Calculated properties

adsorbate-free β-Si3N4(0001), surface N atom (bonded to 2 Si, and to In of the adsorbate; 0.3 Å below the adsorbate-free surface's top heavy atom; one of 3 alike) beside reacted InMe3 (split into In (on N) and 3 × CH3 (on Si)), adsorbate coverage of 0.67 per nm² / r²SCAN+rVV10 (remark: the surface is metastable, as it has a lower form; other products may be lower) / minimum N–Si bond length 1.71 Å / maximum N–Si bond length 1.72 Å / nitrogen–indium bond distance to the adsorbate 2.15 Å
p(2×2) asymmetric-dimer reconstruction of clean Si(100), N atom (bonded to 3 Si, and to Si of the surface) of intact adsorbed trisilylamine, adsorbate coverage of 0.85 per nm² / r²SCAN+rVV10 (remark: at best metastable, as a reacted form is lower) / minimum N–Si bond length 1.82 Å / maximum N–Si bond length 1.86 Å / length of the N-Si bond to the substrate 1.95 Å / height above the topmost non-hydrogen atom of the adsorbate-free surface 1.5 Å